First-principles data

LiAlO2(100) covered by Rh(001); r²SCAN+rVV10 with HSE06 band edges; electron barrier 3.41 eV
Pmmn Cu3Al(100) on Fm-3m PbSe(111); r²SCAN+rVV10 with HSE06 band edges (remark: this method failed a lab check: a barrier's change between two metals on one substrate); electron barrier 0.11 eV; hole barrier 0.04 eV